DFT results

crystal  space group  case  method  mean Ir 4f7/2 core-electron binding energy (CEBE) neglecting final-state effects [eV]  largest initial-state Ir 4f7/2 core-level shift between any two sites [eV]
Sr2IrO4  I41/acd  element: Ir  r²SCAN, initial state alone  61.18  0.00